r²SCAN predicts that orthorhombic Hf2AgAu in Pmma, orthorhombic has an EFG tensor eigenvalue Vzz for Ag of -5.80 ×10²¹ V/m² and an EFG asymmetry parameter η at the Ag site of 0.42.
r²SCAN predicts that tetragonal HfZr3Pd12 in P4/mmm, tetragonal has a calculated E_gap of 0.00 eV.
r²SCAN gives tetragonal ScPd5Se in P4/mmm, tetragonal a Fermi-level DOS projected onto Sc 3d orbitals (per eV per Sc atom) of 0.35, a Fermi-level DOS projected onto Pd 4d orbitals (per eV per Pd atom) of 0.38 and a Fermi-level DOS projected onto Se 4p orbitals (per eV per Se atom) of 0.66.
r²SCAN gives tetragonal MgZr2Pt9 in P4/mmm, tetragonal a compression modulus of 227 GPa.
r²SCAN gives triclinic KNp(SO4)2 in P-1, triclinic a magnetic moment at the Np site of 3.55 μ_B.
r²SCAN+rVV10 predicts that rhombohedral CaLaTeSe in R3m, rhombohedral has a cell volume per atom of 29.7 Å3/atom.
r²SCAN predicts that monoclinic Ba3Au3Ga in C2/m, monoclinic has a ΔEf of -0.72 eV per atom.
r²SCAN+rVV10 predicts that CuNiS4 in C2/c has a resistivity × MFP, worst axis of 116 ×10⁻¹⁶ Ω m² and a current spin polarization of -17 %.